First-principles data

Crystal	Symmetry	Theory	Average distance from the Si site to its 7 nearest neighbors [Å]
ZrHf$_2$SiO$_8$	Pm, no. 6	GGA-PBEsol	2.060